First-principles data

TaNbO5 [Pmc21, no. 26], -1.5% [010] uniaxial strain by AM05 (remark: doubtful) -> hole mass (harmonic mean over directions) 4.707 m_e
Ta6NbC7 [R-3m, no. 166] by GGA-PBEsol -> density of states within about 0.4 eV of the Fermi level 0.313 states/eV per atom